{"formula": "Sc3Pd2CuAl3", "sg": "#189", "xc": "DFT-r2SCAN", "main component V_zz of the EFG tensor at Sc [×10²¹ V/m²]": 1.71, "(V_xx − V_yy)/V_zz at the Sc site": 0.27, "magnitude of e²qQ/h at the Sc site [MHz]": 9.12, "highest nuclear quadrupole resonance frequency of scandium [MHz]": 1.94, "main component V_zz of the EFG tensor at Pd [×10²¹ V/m²]": 15.4, "(V_xx − V_yy)/V_zz at the Pd site": 0.00}
{"formula": "C8H7BrO3", "sg": "#15", "xc": "r2SCAN+rVV10", "main component V_zz of the EFG tensor at Br [×10²¹ V/m²]": 75.5, "(V_xx − V_yy)/V_zz at the Br site": 0.03, "magnitude of e²qQ/h at the Br site [MHz]": 564, "highest nuclear quadrupole resonance frequency of bromine [MHz]": 282}
{"formula": "SrMg4Cu", "sg": "Pmma", "xc": "DFT-r2SCAN", "main component V_zz of the EFG tensor at Sr [×10²¹ V/m²]": 2.67, "(V_xx − V_yy)/V_zz at the Sr site": 0.26, "magnitude of e²qQ/h at the Sr site [MHz]": 19.7, "highest nuclear quadrupole resonance frequency of strontium [MHz]": 3.26, "main component V_zz of the EFG tensor at Cu [×10²¹ V/m²]": -0.98, "(V_xx − V_yy)/V_zz at the Cu site": 0.91}
{"formula": "SrCo5P3", "sg": "#63", "xc": "DFT-r2SCAN", "main component V_zz of the EFG tensor at Sr [×10²¹ V/m²]": 1.89, "(V_xx − V_yy)/V_zz at the Sr site": 0.60, "magnitude of e²qQ/h at the Sr site [MHz]": 14.0, "highest nuclear quadrupole resonance frequency of strontium [MHz]": 2.26}
{"formula": "Ag6SeF5", "sg": "#12", "xc": "DFT-r2SCAN", "main component V_zz of the EFG tensor at Se [×10²¹ V/m²]": -8.35, "(V_xx − V_yy)/V_zz at the Se site": 0.91}
{"formula": "moschelite (HgI)", "sg": "#139", "xc": "r2SCAN+rVV10", "main component V_zz of the EFG tensor at I [×10²¹ V/m²]": 44.3, "(V_xx − V_yy)/V_zz at the I site": 0.00, "magnitude of e²qQ/h at the I site [MHz]": 736, "highest nuclear quadrupole resonance frequency of iodine [MHz]": 221}
{"formula": "Sc3FeAu2", "sg": "P4/mmm", "xc": "DFT-r2SCAN", "main component V_zz of the EFG tensor at Fe [×10²¹ V/m²]": 1.40, "(V_xx − V_yy)/V_zz at the Fe site": 0.00}
{"formula": "CsK(SH)2", "sg": "#6", "xc": "r2SCAN+rVV10", "main component V_zz of the EFG tensor at Cs [×10²¹ V/m²]": 1.37, "(V_xx − V_yy)/V_zz at the Cs site": 0.81, "magnitude of e²qQ/h at the Cs site [MHz]": 0.114, "highest nuclear quadrupole resonance frequency of cesium [MHz]": 0.023, "main component V_zz of the EFG tensor at K [×10²¹ V/m²]": 0.44, "(V_xx − V_yy)/V_zz at the K site": 0.55}